DFT results

crystal & symmetry & case & functional & remark & result \\
\hline
reaction Al(N(CH3)2)2I* → Al(N(CH3)2)I* + N(CH3)2* on Al/Cu-terminated θ-CuAl2(101) & - & - & harmonic transition-state theory on r2SCAN+rVV10//rev-vdW-DF2 & the same calculation in rev-vdW-DF2 missed its lab check on barriers & log10(k_f/s⁻¹) at 200 °C 7.5; log10(k_f/s⁻¹) at 300 °C 8.7; log10(k_f/s⁻¹) at 400 °C 9.5; 300 °C reverse rate constant per site at unit coverages, log10(k/s⁻¹) 7.9; log10 of the reactive sticking coefficient at 300 °C 0.0 \\
amorphous oxide of Ga and Zn in the atomic ratio 1:5 & - & O atom (neighbours Zn at 1.95 Å (which has 4 O), Zn at 1.97 Å (4 O), Zn at 1.98 Å (4 O), Zn at 1.99 Å (4 O)), quenched sample no. 4, free of defects, convolved with a 1 eV broadening function, energies calibrated on the observed peak of ZnO & LAK with a full core hole on r2SCAN geometries & such values missed their lab check; a learned potential made the glass & O K-edge onset energy (σ = 0.25 Mb) 532.14 eV; centre of gravity of the oxygen K-edge X-ray absorption spectrum over 528–548 eV 538.63 eV; energy position of peak 1 of 4 in the O K-edge X-ray absorption near-edge structure 534.2 eV; O K-edge photoabsorption peak location (no. 2 of 4) 535.7 eV; O K-edge absorption peak energy (3rd of 4 peaks) 543.5 eV; X-ray absorption peak energy E_p (O K edge, 4th of 4 peaks) 546.6 eV \\
amorphous In-Ga-Zn oxide (In:Ga:Zn = 10:1:1) & - & O atom (bonded to 3 In; 3.72 Å from the defect) at an O vacancy holding one H (charge -1; as H on metal; the missing O was bonded to 4 In; nearest metals In at 2.0 Å, In at 2.0 Å, In at 2.5 Å, In at 2.5 Å and Zn at 3.4 Å) & LAK on r2SCAN geometries & such values missed their lab check; a learned potential made the glass; it may ionize in a larger cell; metals trap two of the electrons, and in HSE06 such forms are almost never as stable as charge +1 & nuclear quadrupole coupling constant C_Q of ¹⁷O 4.39 MHz \\
short-circuited Hf(0001)/Pca2_1-Hf0.5Zr0.5O2(001)/Hf(0001) heterostructure & - & 8 cation planes thick, ordered alloy, hcp Hf strained to fit the film, abrupt single-domain model, polarization counted from cubic fluorite, polarized from bottom to top, with one O moved from the film's outermost layer into the electrode at the top interface, one per 79 Å², neutral cell & r2SCAN+rVV10 & not checked against measurements; the electrode is strained by up to 5.1% & Bader electron transfer ΔN (defect → bottom-electrode atoms) -0.06; number of electrons accepted from the defect by the atoms of the top electrode itself, from Bader charge analysis -0.94; Bader charge of the displaced O -1.48 e; depth of the moved O beyond the electrode's first metal plane 1.14 Å \\
HfH(NH)F* → Hf(NH)F* + H* on Hf/N-terminated HfN(100) & - & - & r2SCAN+rVV10//rev-vdW-DF2 & this method puts whole depositions too far uphill & reaction energy for separately adsorbed reactants and products 0.27 eV \\
rutile SnO2 & P42/mnm & Zn on Sn's site, charge 0, spin 1, about C2v symmetry, nucleus: Sn with 6 O at 2.03 to 2.08 Å, 3.59 Å from the atom with the most spin, mean of 4 alike & r2SCAN on HSE06 geometries & a lower, rearranged state exists; the isotropic part lacks core polarization & ¹¹⁹Sn isotropic hyperfine parameter 18.2 MHz; axial component b of the tin-119 hyperfine tensor (A∥ = A_iso + 2b) -0.50 MHz \\
reaction [As(C4H3O6)(OH)3]⁻(aq) ⇌ [As(C4H2O6)(OH)3]²⁻(aq) + H⁺(aq) & - & ligand, in any protonation state: L-tartrate & PBE0-D3(BJ)/SMD//B3LYP-D4 with no outer waters and a literature proton hydration energy & the same calculation in ωB97M-V/SMD missed its lab check; the method's mean absolute error on like measurements is 4.1 log units & pK_a at 25 °C 6.7 \\
CH3CH(CH3)OH* on Si/Ti-terminated Ti5Si3(0001) & - & - & rev-vdW-DF2 & the program warned about an electronic state & change in zero-point vibrational energy (ZPVE) upon adsorption 0.03 eV; Bader charge on the adsorbate (net) -0.01 e; adsorption-induced work function change at a coverage of one adsorbate per 1.44 nm² -0.77 eV; highest harmonic vibrational frequency of the adsorbate 3608 cm-1 \\